First-principles data

formula & symmetry & functional & calculated energy gap [eV] \\
\hline
RbAu$_3$NI & P3m1 & DFT-PBE & 0.0 \\